Simulation summary

Mo(110) surface with a 1/2 ML (2×1) oxygen overlayer in threefold sites, surface Mo atom (bonded to 2 O, H and 10 Mo; 1.1 Å below the adsorbate-free surface's top heavy atom) beside reacted SiHMe3 (split into C3H9Si (on O) and H (on Mo)), adsorbed at a surface density of 0.89 × 10¹⁴ per cm² | r2SCAN on r2SCAN+rVV10 geometries (remark: other products may be lower) | Mo Bader charge (ground state) 0.73 e | Q_Bader of Mo (final state, incl. core-hole charge) 0.27 e